DFT results

crystal, system, functional, remark, N_contacts/A for O(film)–Ni(electrode) [per nm²], closest O(film)···Ni(electrode) contact [angstrom], mean interfacial bond length between film O and electrode Ni [angstrom], N_contacts/A for Pb(film)–Ni(electrode) [per nm²], closest Pb(film)···Ni(electrode) contact [angstrom], mean interfacial bond length between film Pb and electrode Ni [angstrom]
tetragonal (P4mm) PbZr0.5Ti0.5O3(001) sandwiched between short-circuited Ni(001) electrodes, "17 cation planes thick, ending in PbO, ordered alloy, fcc Ni strained to fit the film, single domain, at the interface that the polarization points away from", r2SCAN+rVV10, not checked against measurements; an interface reacted, 15.7, 1.89, 2.00, 12.6, 2.75, 2.78
a shorted capacitor of tetragonal (P4mm) PbTiO3 (001) between Ni-ended NiAl(001) electrodes, "16 cation planes thick, ending in TiO2 below and PbO above, CsCl-type NiAl strained to fit the film, abrupt single-domain model, polarized away from the top interface, at the interface that the polarization points away from", r2SCAN+rVV10, not checked against measurements, 6.6, 1.88, 1.88, 6.6, 2.51, 2.51